Simulation summary

## Ag2CdSiSSe3 (space group Cm)
DFT (r2SCAN) results
calculated minimum direct band gap: 1.020 eV

## (100) Hf₄TiC₅ surface (space group I4/m, no. 87), 3.6 Å thick film
rev-vdW-DF2 results
E_vac − E_F: 3.90 eV

## Hg3ZnS4, (010) film, about 8 Å thick (on the ordered crystal's own axes), with Te for the outermost S
HSEsol results
calculated minimum direct band gap: 1.625 eV

## TiPt2Al (space group P4/mmm), under -1% of biaxial strain in the (001) plane
optB88-vdW results
DOS within ~0.4 eV of E_F: 0.655 states/eV per atom

## PtNiO2, (11-20) film, about 7 Å thick (on the ordered crystal's own axes)
DFT (r2SCAN) results
remark: not the ground state
DOS within ~0.2 eV of E_F: 0.355 states/eV per atom
highest spin moment of any atom: 1.361 μB

## K2MnI5 (space group I4mm)
SevenNet-l3i5 (machine-learned potential) results
atomic volume: 45.2 Å³ per atom

## Au₂Ag₂GaSn₇ (space group P1, no. 1), intermediate pair
hybrid DFT (HSE06) results
remark: doubtful: it includes the strain energy of another functional's geometry
E(pair) − E(isolated defects): -0.034 eV

## calcium chloride (CaCl₂) (space group P4₂/mnm, no. 136), (101) slab, 13.9 Å thick film
hybrid DFT (HSE06) results
remark: doubtful: the cells may differ in a second way, such as a distortion that only some of them made, so their differences needn't come from the stated change
surface formation energy: 0.30 J/m²

## ScPdSi (space group Pnma, no. 62)
SOGGA results
DOS within ~0.4 eV of E_F: 0.592 states/eV per atom

## Zr₂AgIn (space group I4/mmm, no. 139), point defect Pb_In, 1 out of 8
hybrid DFT (HSE06) results
energy of substitution: 0.02 eV

## (010) Ag₂AsSe₃ surface (space group Imm2, no. 44), 12.0 Å thick film
MS0 results
DOS within ~0.2 eV of E_F: 0.384 states/eV per atom

## cubic SrTiO3 (space group Pm-3m), Er substituting for Sr, 1 in 8
SevenNet-0+D3(BJ) (machine-learned potential) results
remark: doubtful: the cell's symmetry or starting geometry may have kept it from a lower structure
energy of substitution: -0.04 eV

## TiVN (space group P4/nmm, no. 129)
DFT-PBEsol results
atomic volume: 10.8 Å³ per atom

## Y3Pt (space group Pnma), (001) surface, 6.4 Å film
DFT-PBEsol results
E_vac − E_F: 3.37 eV

## Mg₃ZnSe₄ (space group P-43m, no. 215), point defect Te_Se, 25% Te-doped
r2SCAN+SOC results
calculated maximum gap around the Fermi energy: 2.161 eV
calculated gap between the highest occupied and lowest unoccupied levels: 2.161 eV

## Sr₄Mg₃Ag, thin film exposing the (110) face, ≈11-Å-thick layer with the outermost Sr substituted by Ca, indices in the ordered crystal's lattice basis
hybrid DFT (HSE06) results
DOS within ~0.2 eV of E_F: 0.733 states/eV per atom

## (010) CaLaCuTe₃ surface (space group P2₁/m, no. 11), 8.6 Å thick film
hybrid DFT (HSE06) results
calculated electronic band gap: 2.05 eV

## RbHgF2Br (space group P21/m), (110) surface, 15.6 Å film
DFT (LDA) results
electron affinity χ: 4.14 eV

## (001) BaMg₂Au surface (space group Cmcm, no. 63), 12.6 Å thick film
DFT-PBEsol results
DOS within ~0.2 eV of E_F: 0.571 states/eV per atom

## (11-20) Cd₂STe surface (space group R3m, no. 160), 8.7 Å thick film
hybrid DFT (HSE06) results
ionization potential (IP): 6.06 eV

## (100) melilite-type Ba₂CuGe₂O₇ surface, 8.5 Å thick film
r2SCAN+rVV10 results
surface formation energy: 1.64 J/m²

## Nb3Rh (space group Pm-3n), Pb substituting for Rh, 1 in 8
r2SCAN+rVV10 results
DOS within ~0.4 eV of E_F: 0.878 states/eV per atom

## cubic copper(I) nitride, point defect Sc_Cu, 1 out of 24
DFT (r2SCAN) results
cell parameter a: 3.811 angstrom
doped-site bond distance d_avg, averaged over the 2 nearest neighbours: 2.030 angstrom
ΔV_atom/V_atom: 1.746 %

## VZn₃Pt₅ (space group Imm2, no. 44)
DFT (r2SCAN) results
calculated density: 15.55 g/cm3
mean nearest-neighbour distance: 2.631 angstrom
mean Zn–neighbor distance (12 nearest neighbors): 2.742 angstrom
mean Pt–neighbor distance (12 nearest neighbors): 2.750 angstrom